According to RPBE, P at the coincidence interface of W(001) with TiN(001) (one solute atom per 0.80 nm², matched at 8:9 surface cells, rotated by 45°, TiN strained by -0.2% and -0.2%) (remark: not checked against measurements; an idealized interface, with no sites tried inside the TiN) has a segregation energy from a substitutional site in bulk W (negative if bound) (most stable site) of -2.95 eV.

At the RPBE level, Ti segregated at the Σ5 (310)[001] symmetric tilt grain boundary in bcc W (solute coverage of one atom per 0.79 nm²) (remark: the same calculation in r2SCAN missed its lab check) shows a segregation energy from a substitutional site in bulk W (negative if bound) (most stable site) of 0.13 eV.